With AM05, we obtain for NbCoSi [F-43m] a lowest q = 0 optical phonon frequency ν_opt (minus sign if imaginary) of 291.4 cm^-1. With MS-PBEl, we obtain for Cd5AuAg2 [No. 71] a D(E) averaged from about 0.4 eV below to about 0.4 eV above EF of 0.245 states/eV per atom.